formula	symmetry	theory	resistivity times mean free path, ρλ (in the basal plane) [10⁻¹⁶ Ω m²]	resistivity times mean free path, ρλ (along c) [10⁻¹⁶ Ω m²]	Poisson's ratio (Hill average)	longitudinal speed of sound in a polycrystal [km/s]	transverse speed of sound in a polycrystal [km/s]	elastic Debye temperature [K]
TaNbC	P3m1	r²SCAN	25.77	21.15	0.279	6.143	3.404	468.8